Within rSCAN, hexagonal HfAgGa in P-6m2 (lattice parameters set to HfAgSi values) is found to have a density of electronic states g(E) within roughly 0.2 eV on either side of the Fermi level of 0.434 states/eV per atom and an avg. Fermi velocity vF of 5.658 10⁵ m/s.
Within BEEF-vdW, tetragonal Rh3NiAl4 in P4/mmm is found to have a density of electronic states g(E) within roughly 0.2 eV on either side of the Fermi level of 0.421 states/eV per atom.
Sc3CoAu2 in P4/mmm (on the lattice of Sc3CoPd2) was studied in PBEsol, where its density of electronic states g(E) within roughly 0.2 eV on either side of the Fermi level equals 0.758 states/eV per atom.
Within r²SCAN+SOC, Ga4AlPSb4 in R3m is found to have a density of electronic states g(E) within roughly 0.2 eV on either side of the Fermi level of 0.020 states/eV per atom.
Within PBEsol, tetragonal ZrAu5P in P4/mmm is found to have a density of electronic states g(E) within roughly 0.2 eV on either side of the Fermi level of 0.578 states/eV per atom.
rhombohedral Zr2VAl3 in R-3m (uniaxial [0001] strain of +2.4%) was studied in HSE12s, where its density of electronic states g(E) within roughly 0.2 eV on either side of the Fermi level equals 0.428 states/eV per atom, its spin polarisation near the Fermi level equals 22.85 %, its maximum local spin moment equals 2.314 μ_B, its E_strain equals 6.599 meV per atom and its stress along the uniaxial loading direction (positive for tension) equals 4.747 GPa.
Within HSE06, CaCuAl in P-62m is found to have a density of electronic states g(E) within roughly 0.2 eV on either side of the Fermi level of 0.409 states/eV per atom.
monoclinic TiPt2Se5Te in Cm (at p = 3 GPa) was studied in LDA, where its density of electronic states g(E) within roughly 0.2 eV on either side of the Fermi level equals 0.207 states/eV per atom.
trigonal LaAu2AgZn2 in P-3m1 (lattice parameters set to SrAu2AgZn2 values) was studied in mBEEF, where its density of electronic states g(E) within roughly 0.2 eV on either side of the Fermi level equals 0.590 states/eV per atom.
Within PBEsol, WC-type HfS in P-6m2 (+2.4% biaxial strain in the (11-20) plane) is found to have a density of electronic states g(E) within roughly 0.2 eV on either side of the Fermi level of 0.052 states/eV per atom, an E_strain of 17.67 meV per atom and a mean in-plane stress (negative in compression) of 7.095 GPa.
Within HSE12, PdAgZnIn in F-43m is found to have a density of electronic states g(E) within roughly 0.2 eV on either side of the Fermi level of 0.228 states/eV per atom, an avg. Fermi velocity vF of 15.30 10⁵ m/s, a Hill shear modulus of 27.11 GPa, a polycrystalline Young's modulus (Hill) of 75.28 GPa, a c11 of 125.3 GPa and a c12 of 106.2 GPa.
monoclinic Ni2B in C2/m was studied in PBEsol, where its density of electronic states g(E) within roughly 0.2 eV on either side of the Fermi level equals 0.464 states/eV per atom, its Hill shear modulus equals 100.4 GPa, its polycrystalline Young's modulus (Hill) equals 267.1 GPa, its ν (Hill average) equals 0.330, its polycrystalline longitudinal sound velocity equals 6.955 km s⁻¹ and its S-wave velocity of the polycrystalline material equals 3.505 km s⁻¹.
tetragonal MgHf2Sn in P4/mmm was studied in LDA, where its density of electronic states g(E) within roughly 0.2 eV on either side of the Fermi level equals 0.820 states/eV per atom and its avg. Fermi velocity vF equals 4.159 10⁵ m/s.
rhombohedral Hf5Ga2C3 in R-3m was studied in PBEsol, where its density of electronic states g(E) within roughly 0.2 eV on either side of the Fermi level equals 0.237 states/eV per atom, its Hill shear modulus equals 120.2 GPa, its polycrystalline Young's modulus (Hill) equals 288.6 GPa, its c11 equals 343.6 GPa, its c12 equals 80.84 GPa and its c13 equals 80.06 GPa.
Within PBEsol, cubic Rh7Ga in Fm-3m (uniaxial [001] strain of +2.4%, laterally clamped) is found to have a density of electronic states g(E) within roughly 0.2 eV on either side of the Fermi level of 1.079 states/eV per atom, an E_strain of 9.573 meV per atom and a stress along the uniaxial loading direction (positive for tension) of 9.041 GPa.
Hf2NbTiN2 in Amm2 was studied in HSE06, where its density of electronic states g(E) within roughly 0.2 eV on either side of the Fermi level equals 0.319 states/eV per atom.
Within optB88-vdW, monoclinic NbWVC3 in Cm is found to have a density of electronic states g(E) within roughly 0.2 eV on either side of the Fermi level of 0.632 states/eV per atom.
Within r2SCAN, La2AsSe in R-3m is found to have a density of electronic states g(E) within roughly 0.2 eV on either side of the Fermi level of 0.398 states/eV per atom, an avg. Fermi velocity vF of 6.317 10⁵ m/s, a directionally averaged bare plasma frequency of 4.246 eV, a basal-plane Drude plasma energy ħω_p of 4.272 eV, a Drude plasma energy ħω_p along the c axis of 4.193 eV and a directionally averaged resistivity–mean free path product of 19.53 10⁻¹⁶ Ω m².
tetragonal Cu2GaZn3 in P-4m2 (lattice parameters set to Cu2GaAl3 values) was studied in WC, where its density of electronic states g(E) within roughly 0.2 eV on either side of the Fermi level equals 0.330 states/eV per atom.
Within r2SCAN, Y2PdAg in P4/mmm is found to have a density of electronic states g(E) within roughly 0.2 eV on either side of the Fermi level of 0.723 states/eV per atom.
Within HSE06, orthorhombic BaSrCaFeO5 in Imm2 (remark: doubtful: the cell isn't fully relaxed) is found to have a density of electronic states g(E) within roughly 0.2 eV on either side of the Fermi level of 0.221 states/eV per atom, a spin polarisation near the Fermi level of 100 % and a maximum local spin moment of 3.609 μ_B.
Within LDA, orthorhombic TiCuAl in Imma is found to have a density of electronic states g(E) within roughly 0.2 eV on either side of the Fermi level of 1.043 states/eV per atom, a spin polarisation near the Fermi level of -13.90 % and a maximum local spin moment of 0.502 μ_B.
Within mBEEF, cubic La3ScO in Pm-3m is found to have a density of electronic states g(E) within roughly 0.2 eV on either side of the Fermi level of 0.890 states/eV per atom.
Within vdW-DF3-opt1, hexagonal Zr4InC2Se in P-6m2 is found to have a density of electronic states g(E) within roughly 0.2 eV on either side of the Fermi level of 0.222 states/eV per atom.